Calculated properties

wurtzite CdSe (P6_3mc, No. 186) by GGA-PBE → cell parameter a 4.374 Å, lattice constant c 7.142 Å, calculated density 5.371 g/cm³, mean nearest-neighbour (NN) spacing 2.677 Å, min. internuclear distance 2.677 Å; vs lab value: a = 4.299, c = 7.011 Å (wurtzite), density 5.673 g/cm³ (cadmoselite, hexagonal, 298 K, X-ray cell volume)